Calculated properties

Crystal; System; Method; Remark; Result
Y solute atom at the Σ9 (114) symmetric tilt grain boundary about the [1-10] axis in body-centred cubic Mo; one impurity atom per 0.84 nm²; DFT-PBEsol; the same calculation in r2SCAN missed its lab check; segregation energy from a substitutional site in bulk Mo (negative if bound) (most stable site) -2.44 eV
Au at the coincidence-site interface joining Mo(001) to TiN(001); area per solute 0.79 nm², supercell with 8:9 surface cells, rotation angle 45°, in-plane strains in TiN of -0.7% and -0.7%; RPBE; "not checked against measurements; an idealized interface, with no sites tried inside the TiN"; segregation energy from a substitutional site in bulk Mo (negative if bound) (most stable site) -2.46 eV
bismuth at the coincidence-lattice interface between Mo(110) and bcc Ta(110); one impurity atom per 0.63 nm², near-coincidence match of 9:8 surface cells, in-plane rotation 19.5°, misfit accommodated by straining the tantalum 1.1% and 1.1%; DFT-PBEsol; "not checked against measurements; an idealized interface, with no sites tried inside the Ta; an atom of the conductor has entered the other material"; segregation energy from a substitutional site in bulk Mo (negative if bound) (most stable site) -0.19 eV
Zn at the Mo(110)/α-quartz SiO2(0001) coincidence interface with O-terminated SiO2; most stable interstitial site, one solute atom per 1.19 nm², matched at 17:6 surface cells, rotated by 4.7°, SiO2 strained by -0.9% and -4.3%; DFT-r2SCAN; "not checked against measurements; an idealized interface, with no sites tried inside the SiO2; the partner has distorted"; segregation energy from a substitutional site in bulk Mo (negative if bound) -1.02 eV